Computed values

PBEsol on HSE06 geometries run on w-aluminium nitride, Sc_Al-V_Al complex, charge -2, spin 1/2, about C1 symmetry, nucleus: N with 4 Al at 1.89 to 1.90 Å, 2.89 Å from the atom with the most spin finished: ¹⁴N Fermi contact hyperfine constant = 3.11 MHz, ¹⁴N dipolar HFCC A_dip (A∥ = A_iso + 2A_dip) = 2.13 MHz, e²Qq/h (¹⁴N) = -0.06 MHz, spin density integrated over the atom's Voronoi cell = 0.039 electrons
r²SCAN on HSE06 geometries run on wurtzite GaN [P63mc], Os on Ga's site, charge 0, spin 1/2, about Cs symmetry, nucleus: N with 3 Ga at 1.93 to 1.96 Å and 1 Os at 1.98 Å, 1.98 Å from the atom with the most spin (remark: in a test radical the isotropic part was over 25% off the all-electron value) finished: ¹⁴N Fermi contact hyperfine constant = 3.28 MHz, ¹⁴N dipolar HFCC A_dip (A∥ = A_iso + 2A_dip) = 3.94 MHz